DFT results

Formula	Space group	System	Functional	Result
orthorhombic MgMnPt<sub>2</sub> intermetallic	Pmmm	uniaxial [110] strain of +1.5%	r2SCAN	lattice parameter a 3.478 angstrom; unit-cell parameter b 4.187 angstrom; unit cell dimension c 4.186 angstrom; density ρ 12.79 g/cm³; nearest-neighbor distance averaged over all atoms 2.721 angstrom; min. Mg–1NN distance 2.721 angstrom
rhombohedral ordered Ge<sub>0.5</sub>Si<sub>3.5</sub>C	R3m	pressure: 6 GPa	r2SCAN	lattice parameter a 3.500 angstrom; unit cell dimension c 44.09 angstrom; density ρ 3.123 g/cm³; nearest-neighbor distance averaged over all atoms 2.094 angstrom; min. C–1NN distance 1.879 angstrom; maximum first-shell bond length around carbon 2.107 angstrom
cubic barium iridium oxide (Ba<sub>2</sub>IrO<sub>6</sub>)	Fm-3m	-	r2SCAN	lattice parameter a 8.172 angstrom; density ρ 6.851 g/cm³; nearest-neighbor distance averaged over all atoms 2.104 angstrom
triclinic Au<sub>2</sub>SbAsS<sub>4</sub>	P1	biaxial ε<sub>∥</sub> = -2%, (010) plane	r2SCAN	lattice parameter a 5.557 angstrom; unit-cell parameter b 6.495 angstrom; unit cell dimension c 6.367 angstrom; density ρ 5.782 g/cm³; nearest-neighbor distance averaged over all atoms 2.305 angstrom; min. S–1NN distance 2.275 angstrom